- gas-phase reaction Hf(N(CH$_{3}$)$_{2}$)4 + Si$_{2}$H$_{6}$ → HfH(N(CH$_{3}$)$_{2}$)3 + CH$_{3}$N(CH$_{3}$)SiH$_{2}$SiH$_{3}$: ωB97X-D3(BJ) length of the newly formed Hf–H bond in the first product 1.90 Å, Mayer bond order of the new Hf-H bond in the first product 0.98, charge on Hf in the first product from Hirshfeld population analysis 0.61 e, d(Si–N) of the new bond in the second product 1.72 Å, Mayer bond order of the new Si-N bond in the second product 1.12, Hirshfeld atomic charge of silicon at the reaction centre in the second product 0.26 e